Calculated properties

With DFT (r2SCAN), we obtain for V_O defect in a stack of a-HfO2 sandwiched between TiN(111) electrodes, with added O at an areal density of 5.2 nm⁻² (interface #1, 7.3 Å from the electrode's outermost atomic layer, in amorphous HfO2, CN = 3 (Hf), 8.6×10¹³/cm²) (remark: one site in one model; another charge is nearly as low; a level is partly filled, so the charge isn't a whole one) an electron transfer to the electrode from the defect (QTAIM/Bader), number of electrons of -0.07.